Calculated properties

Compound; Symmetry; Case; Theory; Remark; Result
Zn2SiO5; Imm2; -; r2SCAN; -; "shear modulus G 32 GPa; Young's modulus 87 GPa"
LiSr₂TaO₅; Ima2; -; BEEF-vdW; -; theoretical energy gap 1.06 eV
Ba2Cu3O6; P4212; -; r2SCAN; -; mean atomic volume 15.4 A^3/atom
Li₃VO₄; I-42m; neutral missing O atom (Va_O); r2SCAN; -; net magnetic moment of the vacancy supercell relative to the pristine supercell 0.00 μB
MgCN2; I-42d; (100) surface; r²SCAN+rVV10; -; ionization potential (IP) 4.42 eV
Na₄Cu₆Mg₂As₄SeS₁₂; I-42m; -; r2SCAN; -; magnetic moment 0.00 μB/atom
Cs2Ti3O6; P-1; -; r2SCAN; -; "theoretical density 3.49 g/cm3; E_hull (compound itself excluded from the hull) 42 meV atom⁻¹; cohesive energy (E_coh) 5.79 eV/atom; DOS at EF 0.14 per eV per atom"
RbKHg₂F₆; Pmc2₁; -; DD-r²SCANH with spin-orbit coupling; -; Eg^dir − Eg (DD-r2SCANH) 0.00 eV
Ru₅Pd₂; R-3m; -; r2SCAN; -; heat of formation 0.05 eV/atom
TaOI₃; P2₁/m; -; r²SCAN+rVV10; -; heat of formation -1.22 eV/atom
NaCaBiWO₆ (100); Pna2₁; -; r2SCAN; -; ionization potential (IP) 6.78 eV
CoSi₄ (112); I4/mmm; NM calculation; r2SCAN; -; work function φ 4.76 eV
GeAs4Te7; P-3m1; -; r²SCAN+rVV10; -; compression modulus 38 GPa
Co₁₅Pt₅Cu₃Ga; P-3m1; -; r2SCAN; the magnetic order is undecided; "largest site-resolved magnetic moment 2.06 μB; saturation magnetic polarisation Js 1.21 T; magnitude of the spin polarization at the Fermi level 49 %; ferromagnetic stabilization energy relative to the lowest competing magnetic order 0.0 meV per magnetic atom"
NaGaSe2; I4/mcm; -; r2SCAN; -; heat of formation -1.00 eV/atom
La₆SnTe₇; P2₁; -; HSE06; -; theoretical energy gap 0.50 eV